Computed values

r2SCAN run on BaGeF6 (P42/mcm) finished: formation energy per atom = -3.32 eV atom⁻¹
PBE run on CuF4Rb2 (No. 64) finished: formation energy per atom = -2.27 eV atom⁻¹
r2SCAN run on As2BaIr2 (No. 139) finished: formation energy per atom = -0.75 eV atom⁻¹
r2SCAN run on Cu2Hf2NbSc (No. 123) finished: formation energy per atom = -0.10 eV atom⁻¹
r2SCAN+rVV10 run on Br2Fr2ORb2 (No. 189) finished: formation energy per atom = -1.58 eV atom⁻¹
HSE06 run on KO8OsP2 (No. 12) finished: formation energy per atom = -1.91 eV atom⁻¹
PBE run on B8OsV (No. 18) finished: formation energy per atom = -0.20 eV atom⁻¹
r2SCAN run on Cu2MgO4 (No. 227) finished: formation energy per atom = -1.27 eV atom⁻¹
r2SCAN run on K2NiF4-type rubidium tetrafluorozincate finished: formation energy per atom = -2.86 eV atom⁻¹
r2SCAN run on lutetium tungstate (No. 155) finished: formation energy per atom = -2.67 eV atom⁻¹
r2SCAN run on Hg2Na10O7 (No. 5) finished: formation energy per atom = -1.19 eV atom⁻¹
r2SCAN run on antimony(III) sulfide (No. 34) finished: formation energy per atom = -0.28 eV atom⁻¹ [expt.: Sb2S3 (orthorhombic, Pnma): formation enthalpy = -158 kJ/mol]
r2SCAN run on CeFe10Mo2 (No. 71) finished: formation energy per atom = 0.09 eV atom⁻¹
r2SCAN run on Mg3MnS4 (Pm-3m) finished: formation energy per atom = -1.53 eV atom⁻¹
r2SCAN run on CuPS (No. 44) finished: formation energy per atom = -0.27 eV atom⁻¹
r2SCAN run on B3CaPd6 (No. 187) finished: formation energy per atom = -0.34 eV atom⁻¹
r2SCAN run on RuOsVO6 (P42nm) finished: formation energy per atom = -1.62 eV atom⁻¹
PBE run on LaOPZn (No. 129) finished: formation energy per atom = -1.89 eV atom⁻¹
r2SCAN+rVV10 run on beryllium phosphinate (No. 92) finished: formation energy per atom = -1.47 eV atom⁻¹
PBE run on Rb4Au3I7 (R3m) finished: formation energy per atom = -0.86 eV atom⁻¹
r2SCAN+rVV10 run on As3HSi5 (No. 164) finished: formation energy per atom = -0.04 eV atom⁻¹
r2SCAN+rVV10 run on As2F2HfO6 (No. 147), no spin finished: formation energy per atom = -2.25 eV atom⁻¹
r2SCAN+U+rVV10 run on KNiPO4·H2O (Pmn21) finished: formation energy per atom = -1.90 eV atom⁻¹
r2SCAN run on CrFO4Rb3 (No. 140) finished: formation energy per atom = -2.31 eV atom⁻¹